InAl5P6 (C222), neutral In-on-P antisite (next to 4 Al), 24-atom cell / r2SCAN (remark: doubtful: the moment doesn't fit the electron count, so bands are partly filled on this k-mesh) / M_tot per cell 0.661 μ_B / largest local magnetic moment (spin contribution) 0.136 μ_B
Cd4Zn3Te7 (Imm2), neutral Zn vacancy (site 3 of 3), 28-atom cell / r2SCAN (remark: doubtful) / M_tot per cell 0.292 μ_B / largest local magnetic moment (spin contribution) 0.064 μ_B
Sr3Ca3As4P2 (P-62m), neutral P vacancy defect, 36-atom simulation cell / PBEsol+D3(BJ) (remark: doubtful: the moment doesn't fit the electron count, so bands are partly filled on this k-mesh) / M_tot per cell 0.751 μ_B / largest local magnetic moment (spin contribution) 0.031 μ_B
stannite-type copper cobalt tin selenide, substitutional Zn impurity at the Cu site, 1/8 substitution / HSE06 (remark: doubtful) / M_tot per cell 0.000 μ_B / largest local magnetic moment (spin contribution) 2.496 μ_B
La2W2O9 (P-1), Sr substituting for La (site 2 of 2), 1 in 4 / SOGGA / M_tot per cell 0.999 μ_B / largest local magnetic moment (spin contribution) 0.445 μ_B
ordered CuGa0.75Al0.25O2 (P-3m1), substitutional N impurity at the O site (site 1 of 4), 12.5% N doping / r²SCAN+D3(BJ)-ATM / M_tot per cell 1 μ_B / largest local magnetic moment (spin contribution) 0.528 μ_B
orthorhombic silicon(IV) sulfide, substitutional Li impurity at the Si site, 1/12 substitution / r2SCAN / M_tot per cell 1 μ_B / largest local magnetic moment (spin contribution) 0.287 μ_B
BaZnCr2O8 (R-3), neutral Ba vacancy defect, 48-atom simulation cell / PBEsol / M_tot per cell 2 μ_B / largest local magnetic moment (spin contribution) 0.109 μ_B
indium orthovanadate-V, substitutional Zn impurity at the vanadium site, 1/4 substitution / PBEsol+U / M_tot per cell 0.999 μ_B / largest local magnetic moment (spin contribution) 0.638 μ_B
CaAl2S2Se2 (Cccm), neutral Al vacancy defect, 56-atom simulation cell / optB88-vdW / M_tot per cell 1 μ_B / largest local magnetic moment (spin contribution) 0.545 μ_B
SrCuNiF6 (C2), neutral F vacancy defect (site 3 of 3), 27-atom simulation cell / r²SCAN+rVV10 / M_tot per cell 8 μ_B / largest local magnetic moment (spin contribution) 1.756 μ_B
UWB4 (Cmmm), neutral W vacancy defect, 24-atom simulation cell / vdW-DF-cx+SOC (remark: doubtful) / M_tot per cell 1.216 μ_B
Ag2InBSe4 (I-4), Bi substituting for Se, 1 in 16 / AK13 / M_tot per cell 1 μ_B
H2InAsO5 (P-1), substitutional Sn impurity at the As site, 1/4 substitution / TASK / M_tot per cell 1 μ_B / largest local magnetic moment (spin contribution) 0.666 μ_B
spinel cadmium indium oxide (Fd-3m), substitutional Mg impurity at the In site, 25% Mg doping / HLE17 / M_tot per cell 1 μ_B / largest local magnetic moment (spin contribution) 0.135 μ_B
K2PtAs2 (C2/c), neutral native As interstitial, 30-atom simulation cell / PBEsol (remark: doubtful) / M_tot per cell 0.333 μ_B / largest local magnetic moment (spin contribution) 0.042 μ_B
Sc6NiGa2 (P-62m), neutral Ni-on-Sc antisite defect (13-fold site), 27-atom simulation cell / PBEsol (remark: doubtful) / M_tot per cell 2.401 μ_B
alpha-vanadia, substitutional Cu impurity at the vanadium site, 1/8 substitution / LDA / M_tot per cell 0.001 μ_B / largest local magnetic moment (spin contribution) 0.001 μ_B
Sr2SnO4 (P42/ncm), Ga substituting for Sn, 1 in 4 / PBEsol / M_tot per cell 1 μ_B / largest local magnetic moment (spin contribution) 0.185 μ_B
Pt5Au (P4/mmm), substitutional Ni impurity at the Pt site (site 3 of 3), 20% Ni doping / r²SCAN+SOC (remark: doubtful) / M_tot per cell 1.845 μ_B
pyrite-type zinc dioxide, substitutional Nb impurity at the Zn site, 1/8 substitution / r2SCAN / M_tot per cell 3 μ_B / largest local magnetic moment (spin contribution) 0.602 μ_B
Ba2HfTe4 (P21/m), neutral Hf vacancy defect, 28-atom simulation cell / PBEsol (remark: doubtful) / M_tot per cell 0.214 μ_B / largest local magnetic moment (spin contribution) 0.088 μ_B
ScPt2Zn3 (P6/mmm), substitutional Ti impurity at the Sc site, 1/6 substitution / PBEsol (remark: doubtful) / M_tot per cell 0.255 μ_B
In2GaSe2S (P3m1), neutral In vacancy defect (next to 1 Ga and 3 S), 36-atom simulation cell / TASK (remark: doubtful: the moment doesn't fit the electron count, so bands are partly filled on this k-mesh) / M_tot per cell 0.875 μ_B / largest local magnetic moment (spin contribution) 0.075 μ_B
MgCd2SSe2 (Imm2), substitutional Bi impurity at the Se site, 1/10 substitution / PBEsol / M_tot per cell 1 μ_B / largest local magnetic moment (spin contribution) 0.248 μ_B
H4CuBO4Cl (P4/n), neutral Cl-on-Cu antisite defect, 44-atom simulation cell / PBEsol (remark: doubtful) / M_tot per cell 4 μ_B
americium trichloride (P63/m), neutral Am vacancy defect, 24-atom simulation cell / r2SCAN / M_tot per cell 27 μ_B / largest local magnetic moment (spin contribution) 5.754 μ_B
zinc-blende mercuric selenide, substitutional Sn impurity at the Se site, 12.5% Sn doping / OFR2 (remark: doubtful) / M_tot per cell 0.312 μ_B / largest local magnetic moment (spin contribution) 0.065 μ_B
FeIr6Pt (P4/mmm), neutral Fe vacancy defect, 32-atom simulation cell / r2SCAN (remark: doubtful) / M_tot per cell 8.461 μ_B
ordered K1.5Na0.5PO3F (P-3m1), neutral K vacancy defect (6-fold site), 28-atom simulation cell / PBEsol (remark: doubtful: the moment doesn't fit the electron count, so bands are partly filled on this k-mesh) / M_tot per cell 0.751 μ_B / largest local magnetic moment (spin contribution) 0.106 μ_B
CoPt3 (Pm-3m), Ti substituting for Pt, 1 in 24 / AM05 (remark: doubtful) / M_tot per cell 20.35 μ_B
ordered Cd0.5Zn0.5Se0.75Te0.25 (R3m), substitutional Cu impurity at the Cd site (site 1 of 2), 1/8 substitution / HISS (remark: doubtful) / M_tot per cell 0.000 μ_B / largest local magnetic moment (spin contribution) 0.118 μ_B